Computed values

Formula, Space group, System, Functional, Remark, Result
tetragonal calcium indium silicide CaIn₂Si₂, P4mm, -, PBE, doubtful: it includes the strain energy of another functional's geometry, energy of formation 0.06 eV per atom
rhombohedral Li₃AgPCl, R3m, "(11-20) slab, 14.2 Å thick film", HSE06@PBE, -, computed band gap 2.31 eV
orthorhombic titanium orthosilicate (TiSiO₄), Cmmm, "(100) slab, 9.4 Å thick film", PBE, doubtful: it includes the strain energy of another functional's geometry, surface energy 0.71 J/m²
rhombohedral nickel monoxide (NiO), R-3m, "Fᵢ⁰, Ni-rich limit, 28-atom supercell", PW91, doubtful: it includes the strain energy of another functional's geometry, defect formation energy 2.27 eV
orthorhombic tungsten molybdenum silicide W₂MoSi₆, C222, -, PBEsol, -, bulk modulus 230 GPa
monoclinic Ge₃SSeTe, Cm, "(010) slab, 5.9 Å thick film", HSE06@PBE, -, computed smallest direct gap 1.132 eV
orthorhombic TaNbCTe, Imm2, "(100) slab, 6.4 Å thick film", vdW-DF-cx, doubtful: it includes the strain energy of another functional's geometry, surface energy 1.21 J/m²
hexagonal Li-Zn compound LiZn₃, P6₃/mmc, "(0001) slab, 8.6 Å thick film", r2SCAN+D4, doubtful, work function 4.23 eV
monoclinic sodium metathioborate (NaBS₂), P2₁/c, -, RPBE, -, computed band gap 2.11 eV
vacancy-ordered double perovskite caesium hexachloroplumbate(IV), -, "(110) slab, 7.7 Å thick film", HSE06@PBE, -, electron affinity 5.59 eV
orthorhombic ordered In₀.₈Ga₀.₂P, Imm2, "(100) slab, 4.1 Å thick film", PBEsol, -, mean distance to the nearest neighbour 2.412 Å; distance between the film's outermost nuclei 2.684 Å; shortest distance between two atoms 2.288 Å
orthorhombic scandium aluminum indium nitride Sc₅Al₂InN₈, Cmm2, -, PBEsol, -, mean distance from In to its 6 nearest neighbours 2.256 Å